Calculated properties

CaB₂S₄ (#9) by HSE06 => computed widest gap near the Fermi level 3.572 eV, computed gap between filled and empty levels 3.572 eV
Ti₄SnSiN₂ (#187), point defect B_N, on 1 of 8 sublattice sites by HSE06 => substitution energy 1.8 eV
Rb₂NaMnO₄ (#11), point defect S_O (site 1 of 3), on 1 of 16 sublattice sites by LDA => net spin moment of the cell 8 μB, largest spin moment on one atom 1.342 μB
VMo7 (R-3m), neutral V vacancy, 32-atom cell, V-rich by r²SCAN+SOC (remark: doubtful: it includes the strain energy of another functional's geometry) => defect formation energy 3.8 eV
SrRu₂Ge₂(101) surface (#139), 11.9-Å-thick slab by PBEsol+DMFT => computed band gap 0.0 eV
GdAu₂Si₂(100) surface (#139), 8.5-Å-thick slab by r2SCAN => work function 4.4 eV
Cs₂PdSb₂ (#15), point defect Ag_Pd, on 1 of 6 sublattice sites by r2SCAN => substitution energy 1.0 eV
InAl5N5As (P3m1), neutral N vacancy (site 2 of 5), 36-atom cell by r2SCAN => density of states within about 0.4 eV of the Fermi level 0.181 states/eV per atom
In₃Te(112̄0) surface (#166), 6.2-Å-thick slab by r2SCAN => mean distance to the nearest neighbour 3.015 Å, distance between the film's outermost nuclei 4.579 Å, shortest distance between two atoms 2.981 Å
WMo₃Se₄Te₄ (#25), point defect Ta_Mo (site 3 of 3), on 1 of 6 sublattice sites by r²SCAN+rVV10 => substitution energy -0.2 eV
Mg₃Gd (#225), neutral point defect V_Mg (next to 4 Gd and 4 Mg), supercell size: 32 atoms by r2SCAN (remark: not the ground state; doubtful) => net spin moment of the cell 60.63 μB
Mg3S2Se (Cc), neutral Se-on-S antisite (site 2 of 2), 72-atom cell, from the pure elements by PBEsol+D3(BJ) (remark: doubtful: it includes the strain energy of another functional's geometry) => defect formation energy 0.6 eV
full-Heusler HfPd₂Sn(110) surface, 11.5-Å-thick slab by PBEsol => density of states within about 0.2 eV of the Fermi level 0.629 states/eV per atom
HfMoN (P4/nmm), (100) surface, 9.5 Å film by PBEsol => computed band gap 0.0 eV
MgRuAs (#129), neutral point defect V_Mg, supercell size: 24 atoms, reference: pure elements by PET-OMat-S (machine-learned potential) => defect formation energy 0.8 eV
NbSn₂ (#139) by LDA (remark: doubtful: it includes the strain energy of another functional's geometry) => energy of formation -0.2 eV per atom
A15 Cr₃Ge, point defect Cd_Cr, on 1 of 24 sublattice sites by r2SCAN (remark: doubtful) => density of states within about 0.4 eV of the Fermi level 0.700 states/eV per atom, spin polarisation near the Fermi level -1.26 %, net spin moment of the cell 3.26 μB, largest spin moment on one atom 2.109 μB
UWB₄ (#65), neutral point defect V_W, supercell size: 24 atoms by HSE06 => density of states within about 0.4 eV of the Fermi level 0.219 states/eV per atom, spin polarisation near the Fermi level 8.69 %, largest spin moment on one atom 1.622 μB
CsRhSe2 (P-3m1), (11-20) surface, 9.7 Å film by HSE06 => computed smallest direct gap 1.131 eV
MgRuGa, (110) film, about 14 Å thick by HISS => density of states within about 0.2 eV of the Fermi level 0.324 states/eV per atom
CrPd₂Au (#123) by PBEsol => computed band gap 0.0 eV
TaW₃S₄Se₄ (#25) by r²SCAN+D3(BJ) => lattice constant a 3.274 Å, lattice constant b 12.68 Å, lattice constant c 5.675 Å
ZrNbNO₃(100) surface (#4), 10.0-Å-thick slab by r2SCAN => electron affinity 4.3 eV
AgSbTe₂ (#164), neutral point defect V_Te (next to 3 Ag and 3 Sb), supercell size: 36 atoms by r2SCAN => mean outward shift of the defect site's first shell of neighbours -0.692 Å, largest shift of a host atom 2.600 Å
InAlSe2 (Cc), (010) surface, 13.0 Å film by BEEF-vdW (remark: doubtful: it includes the strain energy of another functional's geometry) => surface energy 0.3 J/m²
Sb₂STe₂, neutral point defect V_S (3-fold site) in a sheet, supercell size: 40 atoms by TASK (remark: doubtful: the cells may differ in a second way, such as a distortion that only some of them made, so their differences needn't come from the stated change) => ionization potential 5.4 eV
RuNi₄Si₁₀ (#12), point defect Pd_Ni (site 2 of 2), on 1 of 12 sublattice sites by HSE06 => density of states within about 0.4 eV of the Fermi level 0.191 states/eV per atom
La₂Mn₂CGe₂ (#12) by r2SCAN => density of states within about 0.4 eV of the Fermi level 0.871 states/eV per atom
SnGeSSe₃ (#8) by rVV10 => shear modulus (Hill average) 15.26 GPa, Young's modulus (Hill average) 40.08 GPa, Poisson's ratio (Hill average) 0.314
Ca₂Pd₂In₃(110) surface (#12), 8.0-Å-thick slab by HSE06 (remark: doubtful: it includes the strain energy of another functional's geometry) => surface energy 1.0 J/m²
Mn₆Co₅Pt(001) surface (#71), 12.1-Å-thick slab by r2SCAN => surface energy 2.4 J/m²
CaYAuGe(110) surface (#216), 5.0-Å-thick slab by r2SCAN => mean distance to the nearest neighbour 2.937 Å, distance between the film's outermost nuclei 3.332 Å, shortest distance between two atoms 2.843 Å